Computed values

| Formula | System | Method | Remark | Reaction energy relative to isolated adsorbed species, without coadsorbate interactions [eV] |
|---|---|---|---|---|
| decomposition of surface-bound HCOOH to surface-bound COOH and H on Mo(321) with 1.2 coadsorbed C<sub>6</sub>H<sub>6</sub> per nm² | 1.67 nm² cell | r2SCAN+rVV10//rev-vdW-DF2 | not checked against measurements | -0.68 |